Computed values

DFT-r2SCAN gives a Cd-on-Au substitution (CdAu) (next to 3 In and 6 Lu) in AuInLu (space group #157) (1 in every 9 substituted) a density of states within about 0.4 eV of the Fermi energy of 0.272 states/eV per atom. r2SCAN+rVV10 gives the neutral La vacancy (VLa) in La₃Sb₅Zr (space group #193) (calculated in a cell of 36 atoms) a density of states within about 0.4 eV of the Fermi energy of 0.415 states/eV per atom. r2SCAN+D3(BJ) gives neutral Ag on the Cu site (AgCu) (next to 6 Ag and 6 Cu) in Ag₂Cu₃ (space group #84) (calculated in a cell of 30 atoms) a density of states within about 0.4 eV of the Fermi energy of 0.265 states/eV per atom. DFT-r2SCAN predicts that the neutral Rh vacancy (VRh) in Ca₂Rh (space group #140) (calculated in a cell of 24 atoms) has a density of states within about 0.4 eV of the Fermi energy of 0.549 states/eV per atom.